At the HSE06+D3 level, Bi3InS6 [R3m] shows a magnetization M of 0.00 μ_B/atom.
At the r²SCAN+U level, Rh15CoNi8O32 [Cm, no. 8] (remark: the magnetic order is undecided) shows a magnetization M of 0.00 μ_B/atom.
According to r²SCAN+rVV10, SrAuGa [P213] has a magnetization M of 0.00 μ_B/atom.
At the r²SCAN level, Sn4Mn6ScGe2 [P6/mmm, no. 191] shows a magnetization M of 0.00 μ_B/atom.
At the r²SCAN level, Be4V [I4/mmm, no. 139] shows a magnetization M of 0.00 μ_B/atom.
According to HSE, Nb2ZrBa2O9 [P63/mmc, no. 194] has a magnetization M of 0.00 μ_B/atom.
According to HSEsol, SrMg3Cd8Zn4Te16 [I-4] has a magnetization M of 0.00 μ_B/atom.
According to r²SCAN+rVV10, Bi8Ge7NbTe20 [Cm, no. 8] (remark: the magnetic order is undecided) has a magnetization M of 0.08 μ_B/atom.
At the r²SCAN+D4 level, NdB [R-3m, no. 166] (remark: 4f moments left out) shows a magnetization M of 0.00 μ_B/atom.
At the r²SCAN level, NiSn [P63/mmc] shows a magnetization M of 0.00 μ_B/atom.
According to r²SCAN, GaBF4 [I-42m, no. 121] has a magnetization M of 0.00 μ_B/atom.
According to r²SCAN, Cs2PbO3 [Cmcm] has a magnetization M of 0.00 μ_B/atom.